First-principles data

crystal	system	functional	remark	E_z in the film (+z along the out-of-plane polarization) [MV/cm]
shorted MIM capacitor with a wurtzite Al0.67Sc0.33N(0001) dielectric and Al(111) electrodes	8 cation planes thick, ordered alloy with zigzag chains of the rarer cation, fcc Al strained to fit the film, abrupt single-domain model, with 1 N removed and 1 O added for each outermost cation at its top interface, polarized away from the top interface	LDA on r2SCAN+rVV10 geometries	not checked against measurements	2.6